Calculated properties

a-SiO₂ surface with an areal OH density of 4.1 × 10¹⁴ cm⁻², reaction O-H* + O-Pd(acac)* → (O)2Pd* + Hacac (later ligand exchange; following O-H* + Pd(acac)2 → O-Pd(acac)* + Hacac; the grafted Pd is bonded to one O and one OH of the surface), computational cell spanning 1.45 nm^2 | HSE06-D3(BJ)//r²SCAN+rVV10 (remark: not checked against measurements; may be largely strain; one patch of a glass that a learned potential made) | energy change on desorption of the product molecule (adsorbed → gas) 2.67 eV